Computed values

crystal & space group & system & method & remark & result \\
\hline
Be12Nb & I4/mmm & neutral Be-on-Nb antisite, 52-atom cell & MS-PBEl & - & density of states within about 0.4 eV of the Fermi level 0.172 states/eV per atom \\
monoclinic Ni$_4$CuAuAl$_{10}$ & No. 5 & - & PBEsol & - & density of states within about 0.4 eV of the Fermi level 0.313 states/eV per atom; energy of mixing from Ni2CuAl5 and Ni2AuAl5 in the P2 structure -1.444 meV/atom \\
orthorhombic CaCu$_2$O$_3$ & No. 59 & gold on the copper site, 1 in 16 & r2SCAN & doubtful: the cells may differ in a second way, such as a distortion that only some of them made, so their differences needn't come from the stated change & density of states within about 0.4 eV of the Fermi level 0.254 states/eV per atom \\
tetragonal Ta$_2$Mo$_3$ & No. 123 & - & LDA+SOC & - & density of states within about 0.4 eV of the Fermi level 0.618 states/eV per atom \\
cubic Mg$_7$TiH$_{16}$ & No. 225 & neutral native magnesium interstitial, 24-atom cell & LDA & - & density of states within about 0.4 eV of the Fermi level 0.092 states/eV per atom; net spin moment of the cell 0.000 μB; largest spin moment on one atom 0.000 μB \\
trigonal Hf$_2$C & No. 164 & - & PBEsol & - & density of states within about 0.4 eV of the Fermi level 0.705 states/eV per atom; shear modulus (Hill average) 69.27 GPa; Young's modulus (Hill average) 178.7 GPa; elastic constant C11 323.6 GPa; elastic constant C12 53.16 GPa; elastic constant C13 63.18 GPa \\
trigonal TiCo$_2$P$_2$ & No. 164 & iron on the cobalt site, 8.33% Fe & r2SCAN & - & density of states within about 0.4 eV of the Fermi level 0.701 states/eV per atom \\
monoclinic WAs$_2$ & No. 12 & gold on the tungsten site, 1 in 12 & r²SCAN+SOC & - & density of states within about 0.4 eV of the Fermi level 0.402 states/eV per atom \\
tetragonal VRh$_2$Ga & No. 123 & - & rev-vdW-DF2 & - & density of states within about 0.4 eV of the Fermi level 0.669 states/eV per atom \\
LaPd4ZnAl2 & R-3m & - & r2SCAN & - & density of states within about 0.4 eV of the Fermi level 0.429 states/eV per atom \\
monoclinic Fe$_3$CoP$_4$ & No. 6 & - & PBEsol & - & density of states within about 0.4 eV of the Fermi level 0.527 states/eV per atom; spin polarisation near the Fermi level -21.37 %; largest spin moment on one atom 0.287 μB \\
Hf5Si3 & P63/mcm & Sn substituting for Si, 1 in 18 & vdW-DF3-opt1 & - & density of states within about 0.4 eV of the Fermi level 0.503 states/eV per atom \\